r2SCAN meta-GGA predicts that orthorhombic Ba3In6Sn5 (Pmmn, orthorhombic) has a states at the Fermi level of 0.31 per eV per atom. r2SCAN meta-GGA gives hexagonal Zr4AuC2Bi (P-6m2, hexagonal) a density of 9.23 g/cm³. r2SCAN meta-GGA predicts that CaMgSi2 (Pnma) has a shear modulus of 39.8 GPa, a Young's modulus of 97.0 GPa, a Poisson ratio of 0.22, a density of 2.38 g/cm³, a hydrostatic bulk modulus of 57.4 GPa and a universal anisotropy index of 0.04. r2SCAN+U gives tetragonal Ba2CeUO6 (I4/m, tetragonal) a mean electron effective mass of 2.40 electron masses. r2SCAN+rVV10 gives sulvanite-type copper vanadium telluride (P-43m, cubic) a gap slope with pressure of -12.7 meV/GPa, a computed gap slope with log volume of 0.47 eV, a computed least direct gap slope with log volume of -0.10 eV and a hydrostatic bulk modulus of 37.0 GPa. r2SCAN meta-GGA predicts that hexagonal thulium(III) hydride (P-3c1, trigonal) has a bulk over shear modulus of 1.40, a longitudinal sound speed of 4.67 km/s, a transverse sound speed of 2.82 km/s, a mean sound speed of 3.12 km/s, a Debye temperature of 449 K and a minimum lattice thermal conductivity of 1.3 W/(m K). r2SCAN meta-GGA gives monoclinic Na4P2S6 (sodium hexathiohypodiphosphate) (C2/m, monoclinic) an elastic constant (C46) of 1.2 GPa. r2SCAN meta-GGA gives monoclinic LiSr2ReN4 (P2_1/m, monoclinic) a mean electron effective mass of 0.82 electron masses. r2SCAN meta-GGA gives tetragonal ordered ZrSiTe0.5Se0.5 (P4mm, tetragonal) (remark: metallic, and in good metals electrons carry most of the heat) a bulk over shear modulus of 1.12, a longitudinal sound speed of 4.44 km/s, a transverse sound speed of 2.83 km/s, a mean sound speed of 3.11 km/s, a Debye temperature of 336 K and a minimum lattice thermal conductivity of 0.74 W/(m K). r2SCAN meta-GGA gives trigonal Ce2N2Se (P-3m1, trigonal) a mean electron effective mass of 4.90 electron masses. r2SCAN+U+rVV10 gives monoclinic FrTlMnCl4 (P2_1/m, monoclinic) a largest spin moment within a sphere of 4.28 μB. r2SCAN meta-GGA gives tetragonal ordered YCu2Ga0.5Al1.5 (P-4m2, tetragonal) a resistivity times mean free path along worst axis of 15.5 ×10⁻¹⁶ Ω m². r2SCAN meta-GGA predicts that Ca2TiO4 (I4/mmm) has a bulk modulus of 155 GPa. r2SCAN shifted to the HSE06 gap gives monoclinic NaAg2GaF8 (C2/m, monoclinic) a refractive index at long wavelengths of 1.64, an electronic permittivity of 2.69, a refractive index at 589 nm of 1.72, a birefringence at long wavelengths of 0.223, a birefringence at 589 nm of 0.282 and a Abbe number of 6.6. r2SCAN+U+rVV10 predicts that rhombohedral Rb3NaMnCl6 (R-3m, rhombohedral) has a hole mass (in the ab plane) of 2.2 m_e and a hole mass (along c) of 3.2 m_e. r2SCAN meta-GGA gives orthorhombic Sr2Rh2Cu (Immm, orthorhombic) a plasma frequency of 3.23 eV, a rms Fermi velocity of 4.63 ×10⁵ m/s, a resistivity times mean free path of 25.2 ×10⁻¹⁶ Ω m², a lowest plasma frequency of 1.91 eV, a highest plasma frequency of 4.79 eV and a resistivity times mean free path along best axis of 12.8 ×10⁻¹⁶ Ω m².